Formula; Symmetry; System; Method; Remark; Result
SrBi2Al2O7; R32; -; M05-2X; -; "calculated widest band gap in the vicinity of the Fermi level 7.626 eV; calculated E_gap (HOMO-LUMO) 7.626 eV"
Ti2Ge; I4/mcm; (101) surface, 11.7 Å thick layer; MACE-MPA-0 (machine-learned potential); -; surface energy σ 1.67 J/m2
La6Co2N; C2/m; -; HSE06 hybrid DFT; doubtful: it includes the strain energy of another functional's geometry; formation energy per atom -0.19 eV per atom
PtPd; P-6m2; (11-20) surface, 6.8 Å thick layer; r2SCAN+SOC; -; E_vac − E_F 4.83 eV
LaCoNi; P-6m2; neutral hydrogen in an interstitial position, 24 atoms per supercell; DFT (PBEsol); -; largest displacement magnitude among host-lattice atoms 0.226 angstrom
Fe7Co2; P-3m1; (10-10) surface, 6.9 Å thick layer; HSE06 hybrid DFT; -; net spin moment 2.70 μ_B/atom
MgCd4S3Se2; R3m; (11-20) surface, 4.2 Å film; r2SCAN+D3(BJ); -; CBM depth below vacuum 3.58 eV
SrMg2Sn2; P4/nmm; (100) surface, 4.7 Å film; DFT (PBEsol); -; surface energy σ 0.63 J/m2
Al4ZrSiO10; Amm2; -; r2SCAN meta-GGA; -; hole effective mass (harmonic mean over directions) 1.347 m_e
Zr2C; P-3m1; -; DFT-LDA; -; N(E) within ~0.4 eV of E_F 0.832 states/eV per atom
Sc2Ni5Cu5; Pmmm; neutral scandium self-interstitial, 24 atoms per supercell; optPBE-vdW; -; N(E) within ~0.4 eV of E_F 0.674 states/eV per atom
Mg3ZnS4; P-43m; substitutional chlorine impurity at the sulfur site, sublattice concentration 1/16; DFT-LDA; -; "calculated widest band gap in the vicinity of the Fermi level 2.545 eV; calculated E_gap (HOMO-LUMO) 0.000 eV"